Simulation summary

We ran rev-vdW-DF2 on CF₃CO adsorbed on the Ir (100) facet and found that its d(O_ads–Ir_surf), shortest is 2.14 Å, its d(C_ads–Ir_surf), shortest is 2.08 Å, its adsorbate O–C bond length is 1.41 Å, its r(C–C) within the adsorbate is 1.53 Å and its adsorbate C–F bond length is 1.35 Å.